When Zn3Sn2SiO9 (C2) is calculated with PBEsol+D3 (remark: doubtful: it includes the strain energy of another functional's geometry), the ΔEf is -1.66 eV atom⁻¹.
When hexagonal AuScSn (P6̄2m) is calculated with PET-MAD-S 1.6 (machine-learned potential), the ΔEf is -0.65 eV atom⁻¹.
We ran DFT (PBEsol) on rhombohedral As₄Bi₃Pt₄Sb (R3) and found that its ΔEf is -0.38 eV atom⁻¹.
We ran WC on monoclinic Mg₄S₂SeSnTe₂ (Pm) (remark: doubtful: it includes the strain energy of another functional's geometry) and found that its ΔEf is -0.97 eV atom⁻¹.
When monoclinic Ge₃PbSSe₃ (Cm) is calculated with PET-OMat-S (machine-learned potential), the ΔEf is -0.29 eV atom⁻¹.
When a 2D form of monoclinic PtSe₂Te₂Zr (Cm) (1-layer-thick film) is calculated with DFT-LDA (remark: doubtful: it includes the strain energy of another functional's geometry), the ΔEf is -0.65 eV atom⁻¹.
We ran DFT (PBEsol) on monoclinic Al₃CoCu₂LiScZr (Pm) and found that its ΔEf is -0.33 eV atom⁻¹.
When tetragonal Ge₄La₄PbSn (P4/m) is calculated with DFT (PBEsol), the ΔEf is -0.82 eV atom⁻¹.
We ran PBEsol+D3(BJ) on orthorhombic MgTe₂Zn (Pna2₁) and found that its ΔEf is -0.44 eV atom⁻¹.
We ran HSE06 hybrid DFT on trigonal S₅TeZn₆ (P31m) and found that its ΔEf is -0.86 eV atom⁻¹.
When orthorhombic Ni₂YZn (Pmma) is calculated with rVV10 (remark: doubtful: it includes the strain energy of another functional's geometry), the ΔEf is -0.42 eV atom⁻¹.
When cubic H₆K₂Pd (Fm3̄m) is calculated with HSE06 hybrid DFT, the ΔEf is -0.28 eV atom⁻¹.
When Ba3CaTe2Se2 (Cmmm) is calculated with r2SCAN meta-GGA, the ΔEf is -2.13 eV atom⁻¹.
When rhombohedral CdGaSbTe (R3m) is calculated with r²SCAN+D3(BJ) (remark: doubtful: it includes the strain energy of another functional's geometry), the ΔEf is -0.32 eV atom⁻¹.
When YSc3BiTe3 (Amm2) is calculated with DFT-LDA, the ΔEf is -1.17 eV atom⁻¹.
We ran DFT (PBEsol) on monoclinic Hf₃O₇Pb (P2₁/m) and found that its ΔEf is -3.17 eV atom⁻¹.